First-principles data

* Y2AuZn [Fm-3m], neutral Zn-on-Au antisite, pure-element reservoirs, 32-atom supercell: r2SCAN ΔEf 0.97 eV
* Z-phase TaCrN [P4/nmm]: HSE06 average volume per atom 10.9 A^3/atom
* Hg2Mo2O7 [P2/c], Nb incorporated on the Mo sublattice, 1/8 substitution: HSE06 (remark: doubtful: it includes the strain energy of another functional's geometry) substitutional energy -0.35 eV
* BaSr2TeS2 [Cc]: PBEsol polycrystalline longitudinal sound velocity 4.153 km s⁻¹, S-wave velocity of the polycrystalline material 2.392 km s⁻¹, Debye temperature from elastic constants 250.3 K
* NbCr4Ga [F-43m]: r²SCAN+rVV10 average DOS within approximately ±0.4 eV of the Fermi level 0.569 states/eV per atom
* YHBrI [P-6m2]: r²SCAN+rVV10 calculated widest gap in the density of states around EF 3.416 eV, calculated HOMO-LUMO energy gap ΔEHL 3.416 eV
* CeAl, (110) film, about 9 Å thick, with La for the outermost Ce: PBEsol+SOC average DOS within approximately ±0.2 eV of the Fermi level 2.356 states/eV per atom, largest on-site spin moment 0.615 Bohr magnetons, magnitude of the largest atomic orbital magnetic moment 0.398 Bohr magnetons
* In5AlAs3Sb3 [Pm], neutral vacant As site (site 1 of 3), pure-element reservoirs, 24-atom supercell: LDA (remark: doubtful: it includes the strain energy of another functional's geometry) ΔEf 2.30 eV
* BaMgAgGe2 [I-4m2]: PET-OMAD-S (machine-learned potential) average volume per atom 22.9 A^3/atom
* RuRhNiAl3 [P4mm], Ga incorporated on the Al sublattice (next to 6 Al, 4 Ni and 4 Ru), 1/12 substitution: PBEsol average DOS within approximately ±0.4 eV of the Fermi level 0.330 states/eV per atom
* Y2RuNi(110) slab [P4/mmm], d_slab = 11.9 Å: HSE06 (remark: doubtful: it includes the strain energy of another functional's geometry) surface formation energy 1.57 J m-2
* Cd4SeS3 [Amm2]: r2SCAN polycrystalline shear modulus in the Voigt-Reuss-Hill approximation 16.55 GPa, VRH Young's modulus 45.38 GPa, polycrystalline Poisson's ratio ν (Hill average) 0.371, polycrystalline longitudinal sound velocity 4.042 km s⁻¹, S-wave velocity of the polycrystalline material 1.832 km s⁻¹, Debye temperature from elastic constants 206.8 K